{"compound": "bare anatase TiO2(101)", "system": "surface O atom (bonded to 3 Ti, and to Si of the adsorbate; 0.3 Å below the adsorbate-free surface's top heavy atom) beside intact adsorbed SiF4, coverage 0.86 per nm²", "method": "r2SCAN+rVV10", "remark": "at best metastable, as a reacted form is lower", "shortest bond length O-Ti [Å]": 2.11, "longest bond length O-Ti [Å]": 2.21, "bond length O-Si (to the adsorbate) [Å]": 1.73}